Calculated properties

PbTaO3 (Pm-3m) was studied in optB88-vdW (remark: without LO-TO splitting), where its highest optical phonon frequency at Γ equals 542 cm^-1. SnGeS₂ (R-3m) was studied in DFT (PBE) (remark: without LO-TO splitting), where its highest optical phonon frequency at Γ equals 226 cm^-1. Within optB88-vdW, a free-standing 2D crystal of W₂Se₃S (remark: without LO-TO splitting) is found to have a highest optical phonon frequency at Γ of 384 cm^-1. Within DFT (PBEsol), GeSiO₄ (P2) (-1% axial strain in the [001] direction) (remark: without LO-TO splitting) is found to have a highest optical phonon frequency at Γ of 1086 cm^-1. Ga₈As₇P (P3m1) ((0001) biaxial strain, ε = -2.4%) was studied in PET-MAD-S 1.6+D3(BJ) (machine-learned potential) (remark: without LO-TO splitting), where its highest optical phonon frequency at Γ equals 372 cm^-1. Within MACE-MPA-0 (machine-learned potential), Ba₂ZrPbO₆ (P4/mmm) (remark: without LO-TO splitting) is found to have a highest optical phonon frequency at Γ of 634 cm^-1. Mn3Co2Ni (P4/mmm) was studied in SevenNet-l3i5 (machine-learned potential) (remark: without LO-TO splitting), where its highest optical phonon frequency at Γ equals 227 cm^-1. Within DFT (PBEsol), RbNaO₈I₂ (R-3m) (remark: without LO-TO splitting) is found to have a highest optical phonon frequency at Γ of 842 cm^-1. Within DFT (PBEsol), SnSiO4 (Cmmm) (+1.5% biaxial strain in the (001) plane, other dimensions held) (remark: without LO-TO splitting) is found to have a highest optical phonon frequency at Γ of 786 cm^-1. Within DFT (PBEsol), antiperovskite ZnCNi₃ (in the MgCNi₃ lattice) (remark: without LO-TO splitting) is found to have a highest optical phonon frequency at Γ of 590 cm^-1. rock salt SnS was studied in DFT (PBEsol) (remark: without LO-TO splitting), where its highest optical phonon frequency at Γ equals 39 cm^-1. Within PET-OMat-S (machine-learned potential), WO₃ (P4/nmm) (+2.25% axial strain in the [001] direction) (remark: without LO-TO splitting) is found to have a highest optical phonon frequency at Γ of 994 cm^-1. AuCs (Pm-3m) was studied in DFT (PBE) (remark: without LO-TO splitting), where its highest optical phonon frequency at Γ equals 46 cm^-1. InGaAs2 (P-4m2) (on the lattice of InGaP2) was studied in DFT-LDA (remark: without LO-TO splitting), where its highest optical phonon frequency at Γ equals 297 cm^-1. Bi₂ScIn₃N₆ (C2) was studied in PET-MAD-S 1.6 (machine-learned potential) (remark: without LO-TO splitting), where its highest optical phonon frequency at Γ equals 532 cm^-1. half-Heusler ZrCoBi was studied in DFT (PBEsol) (remark: without LO-TO splitting), where its highest optical phonon frequency at Γ equals 223 cm^-1.